Crystal; Case; Method; Remark; Magnetic moment within the Cl's atomic spheres (at 14.46 fs) [μB]; Magnetic moment within the Cl's atomic spheres (at 27.32 fs) [μB]; Magnetic moment within the Cl's atomic spheres (at 44.92 fs) [μB]; Magnetic moment within the Cl's atomic spheres (at 65.51 fs) [μB]; Magnetic moment within the Cl's atomic spheres (at 85.65 fs) [μB]; Magnetic moment within the Cl's atomic spheres (at 115.37 fs) [μB]
1L MoS2 with 1.4 Cl_S substitutions per nm²; recoil ejection of Cl from the surface, single trajectory, topmost Cl bonded to 3 Mo atoms of the slab and given 3.066 eV of kinetic energy along the outward normal, 1.40 nm² supercell, T = 0 K; r2SCAN molecular dynamics; the fragment may still share charge with the slab where its flight was stopped; 0.00; 0.08; 0.08; 0.13; 0.25; 0.37